hydroxylated m-ZrO2(-111) at a bridging OH coverage of 4.5 nm⁻², C atom (in C4H13HfN2O; bonded to 3 H and N; one of 4 alike) of the adsorbed product of the step O-Hf(NMe2)3* + H2O → O-Hf(NMe2)2(OH)* + HNMe2 (earlier: Hf(NMe2)4 binds at O-H and loses NMe2 as HNMe2), adsorbate coverage of 0.75 per nm² / PBEsol ΔSCF on r2SCAN+rVV10 geometries (remark: not checked against measurements; the product may have lower forms) / core-level C 1s binding-energy shift (relative to C bonded to 3 H and N in gaseous Hf(NMe2)4, a mean over 8 such atoms) -0.87 eV
low-cristobalite SiO2 (101) facet terminated by single silanols at 4.9/nm², C atom (in C12H31AlN3; bonded to 3 H and C; 1.8 Å above the adsorbate-free surface's top heavy atom; one of 3 alike) of reacted Al(NEt2)3 (turned into C12H31AlN3 (with H from the slab, on O)), adsorbate coverage of 0.61 per nm² / HSE06 ΔSCF on r2SCAN+rVV10 geometries (remark: not checked against measurements; other products may be lower) / core-level C 1s binding-energy shift (relative to C bonded to 3 H and C in gaseous Al(NEt2)3) 0.57 eV